Simulation summary

With r²SCAN+rVV10, we obtain for a surface W atom (bonded to 2 O and 10 W, and to O of the adsorbate; 1.1 Å below the adsorbate-free surface's top heavy atom) beside the adsorbed product of the step H2O → OH* + H* (H2O dissociates at a bond to H) on W(110) with one threefold-site O atom per two top-layer W atoms (2×1 periodicity) (θ = 0.88 nm⁻²) (remark: the product may have lower forms) a shortest bond length W-O of 2.03 Å, a longest bond length W-O of 2.09 Å, a shortest bond length W-W of 2.69 Å, a longest bond length W-W of 3.19 Å and a bond length W-O (to the adsorbate) of 2.27 Å.